- YScAl3N5 (space group Imm2, orthorhombic): PET-MAD-S 1.6 (machine-learned potential) (remark: doubtful: the cell and its end members may not have kept one structure) energy of mixing from YSc4N5 and YAl4N5 in the Immm structure 73.08 meV/atom
- YSc2Al2N5 (space group Immm, orthorhombic): TPSS (remark: doubtful: it includes the strain energy of another functional's geometry) energy of mixing from YSc4N5 and YAl4N5 in the Immm structure 104.4 meV/atom